Computed values

gaseous SnC2H6S, the monomer of Sn3(Me)6S3, from the crystal with space group P21/c, 8 formula units per primitive cell | rev-vdW-DF2 | lowest harmonic wavenumber 49 cm-1
gaseous Sn(PMe3)2Cl4, from the crystal with space group P21/c, 2 formula units per primitive cell | rev-vdW-DF2 | lowest harmonic wavenumber 10 cm-1